DFT results

According to r2SCAN + spin-orbit coupling, orthorhombic Ba4MgSi2N6 [Fddd] has an undoped electrical conductivity over relaxation time at 900 K of 9.6e-05 ×10¹⁸ per Ω m s.

According to r2SCAN+rVV10 shifted to the HSE06 gap, triclinic Rb(O2)F2 [P-1] has a n (λ = 589 nm, E at 42° to a) of 1.39, a principal refractive index at 589 nm (40° from b) of 1.72 and an index of refraction at 589 nm for light polarized 37° from the c-axis of 4.44.